According to vdW-DF-C09, LaIrPdSb2 [P4/nmm] (-3% uniaxial strain along [001]) has an average DOS within approximately ±0.2 eV of the Fermi level of 0.436 states/eV per atom.

At the HSE level, Hf3Ti2In3 [Immm] shows a cell volume per atom of 20.5 Å³ per atom.

According to HSE, InTi3Bi5 [P6/mmm] (remark: doubtful) has an average DOS within approximately ±0.2 eV of the Fermi level of 0.311 states/eV per atom.

According to r²SCAN, NiRu7 [P-6m2] (-1% biaxial strain in the (10-10) plane) has an average DOS within approximately ±0.2 eV of the Fermi level of 1.073 states/eV per atom, a strain energy per atom of 5.523 meV atom⁻¹ and an average in-plane stress (tensile positive) of -6.449 GPa.

At the PET-OMat-S (machine-learned potential) level, Y5As4Te [Immm] (remark: without LO-TO splitting) shows a highest-frequency Γ mode without LO–TO splitting of 213 cm-1.

At the PET-OMat-S (machine-learned potential) level, ScIrNiGa [P63mc] shows a frequency of the lowest Γ-point optical mode (negative values denote imaginary frequencies) of 65.07 cm-1.

At the GGA-PBEsol level, PbMgSSe [R3m] (R3m order with 25% unlike pairs) shows a cell volume per atom of 22.9 Å³ per atom.

At the HSE level, Cu3CaTe4 [P-43m] shows a formation energy from the elements of -0.21 eV/atom.

At the r2SCAN+rVV10 level, Fe5Ge [P4/mmm] shows a formation energy from the elements of 0.00 eV/atom.

At the HSE level, ZrWS3Se [Pm] shows a calculated energy gap of 0.00 eV.

At the GGA-PBEsol level, CoCu6Al7 [P2/m] (+1.5% biaxial strain in the (001) plane) (remark: doubtful) shows a strain energy per atom of 1.803 meV atom⁻¹.

At the optPBE-vdW level, BaSrAg2BiSb [Imm2] shows an average DOS within approximately ±0.4 eV of the Fermi level of 0.118 states/eV per atom.